| formula | space group | system | theory | remark | result |
|---|---|---|---|---|---|
| (1 0 0)-oriented ScPdAuAg surface | I-4m2, no. 119 | 4.0 Å film | HSE06 hybrid DFT | - | computed band gap E_g 0.00 eV |
| TiTaCo2Al4 | P4mm, no. 99 | vanadium substituting for tantalum, 1 in 4 | HSE06 hybrid DFT | - | substitutional energy 0.29 eV |
| KAgF2 | Pmma | - | HSE06 hybrid DFT | - | V/N 17.1 Å^3/atom |
| Ba2CoPtO6 | Fm-3m | Zn substituting for Co, 1 in 4 | r2SCAN meta-GGA | not the ground state | length of lattice vector a 8.033 Å; ⟨d⟩ from the doped site to its 6 NNs 2.056 Å; volume change per atom 0.886 % |
| ZrTiTe4 | P2/m, no. 10 | molybdenum substituting for zirconium (Mo_Zr), 1 in 4 | r²SCAN+rVV10 | - | density of electronic states g(E) within roughly 0.4 eV on either side of the Fermi level 0.341 states/eV per atom; spin polarization P close to the Fermi level 11.44 %; total spin magnetic moment of the cell 2.729 μ_B; maximum spin magnetic moment on a single atom 1.987 μ_B |
| Sc2SbAsO6 | Pm, no. 6 | - | DFT (PBEsol) | - | computed band gap E_g 3.54 eV |
| Ga4AlP3As2 | R3m | (11-20) surface, 3.9 Å film | r2SCAN meta-GGA | - | valence band maximum below the vacuum level 5.78 eV |
| Al2Te2ClI | Cm | neutral Te vacancy (site 2 of 2), 36-atom cell | HSE06+D3(BJ) | - | computed largest energy gap near the Fermi level 2.050 eV; computed E_gap (HOMO-LUMO) 2.050 eV |
| (11-20)-oriented ScInSe2 surface | R3m, no. 160 | 7.6 Å film | HSE06 hybrid DFT | - | avg. NN distance r_NN 2.638 Å; separation of the film's two opposite outermost atomic planes 6.484 Å; shortest interatomic contact 2.531 Å |
| La4AlInO | I4mm, no. 107 | - | HSE06 hybrid DFT | - | formation energy from the elements -1.12 eV per atom |
| Ba5Al5Sn | P-6m2, no. 187 | - | HSE06 hybrid DFT | doubtful | density of electronic states g(E) within roughly 0.4 eV on either side of the Fermi level 0.297 states/eV per atom |
| (0 0 1)-oriented Ag2Al surface | C2/c, no. 15 | 9.2 Å film | r2SCAN meta-GGA | - | avg. NN distance r_NN 2.795 Å; separation of the film's two opposite outermost atomic planes 7.114 Å; shortest interatomic contact 2.786 Å |
| CaPd2Ag4 | I4/mmm, no. 139 | neutral silver-on-palladium antisite (Ag_Pd), 28-atom cell | optPBE-vdW | - | density of electronic states g(E) within roughly 0.4 eV on either side of the Fermi level 0.332 states/eV per atom |
| (1 1 0)-oriented Rh5Pt surface | P4/mmm, no. 123 | 5.7 Å film | MS0 | - | density of electronic states g(E) within roughly 0.2 eV on either side of the Fermi level 1.482 states/eV per atom |
| RbZnP | P63/mmc | (11-20) surface, 8.1 Å film | DFT (PBEsol) | - | valence band maximum below the vacuum level 3.55 eV |
| YRh4Si2 | P42/mnm, no. 136 | gallium substituting for silicon (Ga_Si), 1 in 8 | DFT-LDA | - | density of electronic states g(E) within roughly 0.4 eV on either side of the Fermi level 0.690 states/eV per atom |
| AlB2P3 | P3m1, no. 156 | neutral aluminum-on-phosphorus antisite (Al_P) (site 4 of 6), 36-atom cell | r2SCAN meta-GGA | - | largest displacement of a host atom 0.611 Å |
| (1 1 0)-oriented ZrTiCoPd surface | P4mm, no. 99 | 6.3 Å film | DFT-LDA | doubtful: it includes the strain energy of another functional's geometry | surface energy 2.13 J/m2 |
| MnInSn | P4/mbm, no. 127 | - | r2SCAN meta-GGA | doubtful: it includes the strain energy of another functional's geometry | formation energy from the elements 0.04 eV per atom |
| Ga2Al2NP3 | P1, no. 1 | neutral gallium vacancy (V_Ga) (next to 1 N), 32-atom cell, from the pure elements | DFT (PBEsol) | - | formation energy 3.07 eV |
| Ca2CuFeO3Se | P4/nmm, no. 129 | - | r2SCAN meta-GGA | - | bulk elastic modulus 97 GPa |
| Cd2HgZnSe4 | Amm2, no. 38 | - | r2SCAN meta-GGA | - | length of lattice vector a 4.253 Å; length of lattice vector b 8.534 Å; c lattice constant 12.07 Å |
| (1 0 0)-oriented RbBaBr3 surface | Pmmn, no. 59 | 4.9 Å film | r2SCAN meta-GGA | - | surface energy 0.22 J/m2 |
| (11-20)-oriented CoPdCuSn surface | P3m1, no. 156 | 7.8 Å film | r2SCAN meta-GGA | - | magnetic moment 0.47 μ_B/atom |
| (10-10)-oriented ZrTi5 surface | P-62m, no. 189 | 8.9 Å film | BEEF-vdW | - | density of electronic states g(E) within roughly 0.2 eV on either side of the Fermi level 1.530 states/eV per atom |
| Cd2OSe | Cmc21 | (100) surface, 7.5 Å film | r²SCAN+D3(BJ)-ATM | - | computed band gap E_g 1.63 eV |
| Sc2Se | - | (100)-oriented slab, about 7 Å thick | DFT-LDA | - | density of electronic states g(E) within roughly 0.2 eV on either side of the Fermi level 1.157 states/eV per atom |
| (0 0 1)-oriented MgV4S8 surface | F-43m, no. 216 | 9.7 Å film | HLE16 | - | electron affinity 7.39 eV |
| NbMnCoGa | - | (110)-oriented slab, about 10 Å thick, with Fe for the outermost Co | DFT (PBEsol) | - | avg. NN distance r_NN 2.486 Å; thickness between the outermost atoms 8.569 Å; substituent–host nearest-neighbor distance in the film 2.408 Å |
| AgIn5Sb | I4mm, no. 107 | - | HSE06 hybrid DFT | - | density of electronic states g(E) within roughly 0.2 eV on either side of the Fermi level 0.423 states/eV per atom |
| Zr6CN2 | P-31m | (10-10) surface, 19.6 Å film | r2SCAN meta-GGA | - | avg. NN distance r_NN 2.233 Å; separation of the film's two opposite outermost atomic planes 18.06 Å; shortest interatomic contact 2.085 Å |
| CaRh2Si2 | I4/mmm | (100) surface, 4.0 Å film | HSE06 hybrid DFT | doubtful | workfunction 4.09 eV |